Calculated properties

TASK predicts that an O vacancy near the interface of SiO2 on strain-relaxed Si0.75Ge0.25(001) (d = 0.0 Å from interface 1 into a-SiO2, local coordination 2 × Si) (remark: one site in one model; shallow levels aren't counted) has a stable charge across the gap of Si0.75Ge0.25 of 0.00 e.